crystal & symmetry & case & method & remark & result \\
\hline
AgK$_2$Rb$_2$F$_5$ & C2/m & - & DFT-HSE06 & - & calculated direct band gap 4.878 eV \\
BaHgF$_4$ & P4/mmm & - & DFT-PBEsol & doubtful: two programs disagree under PBEsol & optical constant k at λ = 193 nm 0.469 \\
L21 TaCo$_2$Al & - & [110] axis strained uniaxially by -1.5% & SevenNet-0 (machine-learned potential) & - & mean atomic volume 13 Å³/atom \\
HfCu$_3$Se$_4$ & P-43m & - & DFT-HSE06 & - & calculated energy gap 0.0 eV \\
Pd$_3$Si$_2$ & R-3m & under biaxial strain of +1.2% in the (0001) plane & MACE-MPA-0 (machine-learned potential) & - & strain energy 1.699 meV/atom; mean in-plane stress σ$_∥$ (positive = tensile) 1.502 GPa \\
MgPb$_2$Se$_3$ & P-3m1 & under biaxial strain of +2.4% in the (0001) plane & DFT-r2SCAN & - & mean atomic volume 27 Å³/atom \\
Cu$_2$ZnIn$_2$Se$_5$ & Cm & - & DFT-r2SCAN & - & crystallographic density D$_x$ 5.602 g/cm^3; average nearest-neighbor distance 2.454 Å; unit cell dimension a 21.27 Å; unit-cell parameter b 4.103 Å; lattice parameter c 5.764 Å; conventional unit cell angle β 105.7 ° \\
Cs$_2$Mg$_2$SnTe$_4$ & C2/m & - & PET-OMAD-S (machine-learned potential) & - & G$_{VRH}$ 12.24 GPa; VRH Young's modulus 30.45 GPa; Poisson's ratio (Hill) 0.244; speed of sound (longitudinal, polycrystalline) 2.761 km/s; speed of sound (shear waves, polycrystal) 1.606 km/s; θ$_D$^el 159.6 K \\
Ti2Co2Ag & Immm & - & PBEsol+DMFT & - & largest lasting magnetic moment of any d shell in the paramagnetic regime 0.253 μB; max. instantaneous d moment 1.644 μB; effective mass enhancement 1.369 \\
ZrIr2Ga & I4/mmm & on the lattice of TiIr2Ga & DFT-PBEsol & - & calculated energy gap 0.0 eV \\
B5N4P & I-4 & - & DFT-PBEsol & doubtful & electron band mass 0.36 m₀ \\
Pt$_2$IrGe & Fmmm & - & DFT-HSE06 & - & mean atomic volume 15 Å³/atom \\